## amorphous SiO2 with 4.1 OH per nm², band of the Si-O stretch of OH bonded to Si (mixed with the antisymmetric Si-O stretch of O bonded to two Si; the lower in wavenumber of 2 such; one mode per cell) at the reacting site after the step O-H* + O-Si(nPr)Cl2* → (O)2Si(nPr)Cl* + HCl (earlier: Si(nPr)Cl3 binds at O-H and loses Cl as HCl), 1.5 nm² cell
rev-vdW-DF2 results
remark: not checked against measurements; one small patch, and a learned potential made the glass; the product may have lower forms
infrared intensity (per cell, field normal to the surface): 75 km/mol

## amorphous In-Ga-Zn-O (In:Ga:Zn = 1:1:2), Ga atom (bonded to 4 O; 3.15 Å from the defect) at interstitial H (charge -1; as H on metal; nearest metals Zn at 1.6 Å, Zn at 1.9 Å, Ga at 2.5 Å, Zn at 2.6 Å and Ga at 3.0 Å)
r²SCAN results
remark: not checked against measurements; a learned potential made the glass; usually not the lowest form at this charge; without the cell's charged background, about 0.2 eV higher per unit of positive charge; with the core hole its sign may differ
initial-state Ga 1s binding-energy shift (relative to its element's mean in the defect-free film): -0.04 eV
initial-state Ga 1s binding-energy shift (relative to the same atom without the defect): 0.03 eV

## trigonal Ni2Al3 [P-3m1], isolated [0001] wire in vacuum, 1.06 nm in diameter,, 32-atom Al19Ni13 repeat unit
RPBE on rescaled r²SCAN geometries results
density of states at the Fermi level: 0.643 states/(eV atom)

## fluorinated (001)-oriented m-HfO2 slab with 7.6 bridge-bonded F atoms per nm², F atom (bonded to C; F-C 1.31 Å; one of 2 alike) of intact adsorbed hexafluoroacetylacetone (enol), θ = 0.95 nm⁻²
PBEsol ΔSCF on r²SCAN+rVV10 geometries results
remark: its lab check passed, but had no case like this; one of several forms of this termination; the surface is metastable, as it has a lower form; at best metastable, as a reacted form is lower
core-level F 1s binding energy (from the vacuum level of the adsorbate-free surface, calibrated to one measured line): 694.22 eV

## aluminum-doped CdTe (F-43m) with a dopant concentration of 9.0×10²⁰ atoms/cm³ (6.25% of the cadmium replaced), neutral dopants in a periodic supercell, lattice constants fixed at the undoped r2SCAN+rVV10 values, without SOC
r²SCAN results
remark: not checked against measurements
shift of the valence band edge on doping (aligned at the host's cores): -0.115 eV
spectral weight kept by the valence band edge: 94 %
share of the valence band edge on Al: 0.2 %
shift of the conduction band edge on doping (aligned at the host's cores): -0.136 eV
spectral weight kept by the conduction band edge: 98 %
share of the conduction band edge on Al: 3.6 %

## a single N adatom on Re(0001)
GGA-PBEsol results
remark: not checked against measurements
adsorption energy from the free atom (negative if bound): -7.179 eV

## Co/Ir(111) (single Co adatom, 0.25 ML C)
transition-state theory on RPBE with r²SCAN+rVV10's prefactor results
remark: not checked against measurements; the added element's arrangement is assumed
rate per path of hopping in the easiest direction (25 °C): 2.9e-12 s⁻¹
rate per path of hopping in the easiest direction (100 °C): 2.5e-07 s⁻¹
rate per path of hopping in the easiest direction (250 °C): 0.11 s⁻¹
rate per path of hopping in the easiest direction (400 °C): 140 s⁻¹

## polar orthorhombic Hf0.25Zr0.75O2 (space group 29) with cation-site Ba at 3.12% and compensating O vacancies on 1.56% of the O sublattice, fully relaxed, one Zr24Hf7BaO63 SQS, uniform shift-across (SA) switching path through Pbcm, O passing through the cation planes
HSE06 on r²SCAN+rVV10 geometries results
theoretical band gap (at the transition state): 4.9 eV

## initially clean Ru(10-10) after adsorption of 1.1 I atoms per nm², removal of one surface atom as Ru(g), 0.92 nm² supercell
RPBE//r²SCAN+rVV10 results
remark: not checked against measurements; an upper bound; its electronic state is in doubt; r2SCAN+rVV10's magnetism here may be an artefact
removal energy (at the easiest site found, with any ligands taken from the surface): 7.11 eV

## cubic yttrium oxide, copper dopant on an yttrium site, Y site, CN = 6 (O), d_avg = 2.28 Å, M = 2 μB (q = +2), 1 μB (q = +1)
HSE results
remark: the same atoms are lower as another defect; the host itself traps this carrier about as well
transition level above valence band (+2/+1): 0.39 eV
transition level below conduction band (+2/+1): 5.26 eV

## free-standing rs-MgO(100) (bulk space group Fm-3m, thickness of 7 cation layers), p(3×3), clean surfaces, 1 Zn on Mg sites per 79 Å², dopants one cation layer below the surface
LDA on r²SCAN+rVV10 geometries results
remark: the same calculation in r2SCAN+rVV10 missed its lab check
segregation energy from the film's middle (negative if favorable): -0.050 eV per Zn

## Ge(100)-(2×1), with one I on each dimer atom, etch step (*Ge)2(*GeI)GeI + HI(g) → (*Ge)(*GeI)GeI2 + *GeH (HI breaking the Ge-Ge back bond), 1.28 nm² cell
RPBE//r²SCAN+rVV10 results
remark: r2SCAN+rVV10 missed its lab check on barriers; a higher saddle may lie on the way; a lower path may exist
activation barrier (from the adsorbed state): 2.88 eV
transition-state energy (relative to the separated reactants): 3.00 eV
reverse barrier: 1.03 eV
overall barrier (largest rise from any state to a later one): 3.00 eV

## β-Si3N4(10-10) with NH2 and NH coverages of 4.5 and 4.5 nm⁻², etch step (*N)Si(OH)3 + H2O(g) → *NH + Si(OH)4(g) (H2O breaking the last Si-N back bond; once the site has reacted with 2 H2O; the site also has a dative bond to *NH2), cell area 1.32 nm²
HSE06-D3(BJ)//r²SCAN+rVV10 with a ωB97M-V cluster correction results
remark: not checked against measurements
adsorption energy before reaction (negative if bound): -0.69 eV
reaction energy (from the separated reactants to the separated products): -0.12 eV
reaction energy (from the separated reactants to the adsorbed products, before desorption): -1.54 eV
desorption energy of the gaseous product: 1.42 eV

## AlN (aluminum nitride), oxygen interstitial defect, spin magnetic moments of 1 and 0 μB in charge states -1 and -2, respectively, metastable in charge state -1
HSE results
remark: one charge is never the lowest (negative U)
mass-weighted displacement ΔQ between the charge states (-1/-2): 2.40 amu^½ Å
largest displacement of an atom between the charge states (-1/-2): 0.34 Å

## Al2O3 on Ga-terminated GaSb(001), Ga atom (bonded to 1 H at 1.54 Å, 1 O at 1.86 Å and 2 Sb at 2.72 to 2.77 Å; 0.2 Å into the GaSb from the interface) in a stack
HSE results
remark: one small model of the interface
intrinsic-atomic-orbital (IAO) charge of Ga (ground state): 0.35 e

## Mg_i in amorphous Ti35Al15N50, relaxation started from the biggest holes in the network, averaged over sites
r²SCAN results
remark: this method missed its lab check; a learned potential made the glass; single hops understate the barrier to diffusion
barrier of the easiest single hop: 1.58 eV

## bilayer of ZrSSe (S-Zr-Se from the bottom) on ZrSSe (Se-Zr-S from the bottom) in AcB CbA stacking, stacking written from the bottom layer up, anion sites capitalized
HSE06 on r²SCAN+rVV10 geometries results
remark: not checked against measurements
theoretical band gap: 1.3 eV

## amorphous SnO2, one Ar atom, at one cell's bottleneck, in a ring of 5 Sn and 5 O atoms, centred 1.63 Å from the nearest atom of the undisturbed glass, closest contact Ar to O 2.40 Å
PBE0-D3(BJ) on r²SCAN+rVV10 geometries results
remark: not checked against measurements; a learned potential made the glass; bonds of the glass change
barrier to permeation (highest point of the easiest path through the glass, relative to the free gas): 4.41 eV
barrier to diffusion (highest point of the easiest path through the glass, relative to the lowest site): 4.29 eV

## monoclinic zirconia, cobalt dopant on a zirconium site, charge -2, spin 3/2, about C1 symmetry, nucleus: Co with 6 O at 2.06 to 2.32 Å, part of the defect and with the most spin
HSE results
net spin on the atom (in its Voronoi cell): 2.769 electrons
net s spin on the atom (in its PAW sphere): 0.008 electrons
net p spin on the atom (in its PAW sphere): 0.011 electrons
net d spin on the atom (in its PAW sphere): 2.737 electrons

## Si-Si oxidation in SiH(SiH3)F-SiH3 (Si cluster model) by aqueous H2O2 + NH3, 3 more explicit waters, c(etchant) = 1 mol/L, etchant preassembled, oxidation in multiple steps
ωB97M-V/SMD//B3LYP-D4 results
remark: this method missed its lab check
gas-phase electronic part of the Gibbs energy barrier at 25 °C: 36.0 kJ/mol
continuum solvation part of the Gibbs energy barrier at 25 °C: -59.5 kJ/mol
zero-point part of the Gibbs energy barrier at 25 °C: 5.9 kJ/mol
thermal enthalpy part of the Gibbs energy barrier at 25 °C: 1.2 kJ/mol
entropic (-TΔS) part of the Gibbs energy barrier at 25 °C: 52.2 kJ/mol

## Si–Si scission by aqueous NH4⁺/HF2⁻ in SiH2(OH)-SiH3 (Si cluster model), 3 additional explicit water molecules, 1 M preassociated etchant, associative pathway
LC-ωPBE-D3(BJ)/SMD//B3LYP-D4 results
remark: this method missed its lab check
Gibbs energy of the reactant complex relative to the separated reactants (25 °C): 20.7 kJ/mol
Gibbs energy of the first intermediate relative to the separated reactants (adduct, 25 °C): 15.8 kJ/mol
Gibbs energy of the second transition state relative to the separated reactants (Si-F forms, 25 °C): 70.3 kJ/mol
Gibbs energy of the second intermediate relative to the separated reactants (adduct, 25 °C): 56.1 kJ/mol
Gibbs energy of the third transition state relative to the separated reactants (Si-Si breaks, 25 °C): 90.4 kJ/mol
Gibbs energy of the third intermediate relative to the separated reactants (with the bond broken and a new group on the center, 25 °C): 66.5 kJ/mol

## Si DB backed by three Si atoms near the Si(001)/Al2O3 interface, 0.5 Å into the Si from interface 2, the lower (001) face of Si against Al2O3, total charge 0, reaction: Si-H + H2O → Si-OH + H2
HISS + transition-state theory with a kT/h prefactor results
remark: one path at one site in one model; the reactants have a lower arrangement; not checked against measurements
log10 of the zero-point-corrected forward rate per second (at 125 °C): -11.3
log10 of the zero-point-corrected forward rate per second (at 400 °C): -1.2

## amorphous In-Ga-O with In:Ga = 2:1, In atom (bonded to 6 O; 3.43 Å from the defect) at an O vacancy holding two H (charge 0; as two H on metals; the missing O was bonded to 1 In and 2 Ga; nearest metals Ga at 2.0 Å, Ga at 2.1 Å, In at 2.4 Å, In at 2.9 Å and Ga at 3.6 Å)
r²SCAN results
remark: such values missed their lab check, which had only other elements; a learned potential made the glass
quadrupole coupling C_Q of ¹¹⁵In: 199 MHz
field-gradient asymmetry η: 0.72

## In at the coherently matched interface of an h-BN bilayer with Cu(111), lowest-energy site, one solute atom per 0.66 nm², 1:1 surface unit cell match, twist angle 0°, BN strain 0.7% and 0.7%
r²SCAN+rVV10 results
remark: an idealized interface, with no sites tried inside the BN
shortest In-Cu distance from the solute: 2.60 Å
shortest In-N distance from the solute: 2.92 Å
shortest In-B distance from the solute: 3.25 Å
Bader charge of the In solute: 0.38 e
Hirshfeld magnetic moment of the In solute: 0.00 μB
Voronoi volume of the In solute: 15.8 Å³